We ran PBEsol on the (0 1 0) surface of orthorhombic La<sub>2</sub>RhSn<sub>4</sub> in Amm2, No. 38 (11.5 Å thick film) (remark: doubtful: the cell's symmetry or starting geometry may have kept it from a lower structure) and found that its surface energy σ is 1.15 J/m^2.